amorphous InGaZnO4 quenched at 270 K/ps, In atom (neighbours O at 2.04, 2.13 and 2.26 Å; nearest metal Ga at 3.26 Å; 3.55 Å from the defect) with the most spin in its sphere at an O vacancy holding one H (charge 0; as H on metal; the missing O was bonded to 2 In, 1 Ga and 1 Zn; nearest metals Ga at 1.8 Å, Zn at 1.8 Å, In at 2.3 Å, In at 3.5 Å and In at 3.6 Å)
functional: LAK on r²SCAN geometries
remark: a learned potential made the glass; this form is never the stable one in HSE06
s contribution to the local spin moment in the PAW sphere: 0.156 electrons
p-orbital spin population in the atom's PAW sphere: 0.093 electrons
net spin of d character in the atom's projector augmented-wave sphere: 0.000 electrons